DFT results

1. Cu2GaBS4 (space group I-4, tetragonal), (1 0 1) facet, top layer Cu, then S, from the bulk band edges: r²SCAN CBM depth below vacuum 3.06 eV
2. Ca2CoRhO6 (space group P-1, triclinic): r²SCAN site-resolved magnetic moment (Co) 0.47 μ_B, site-resolved magnetic moment (Rh) 0.62 μ_B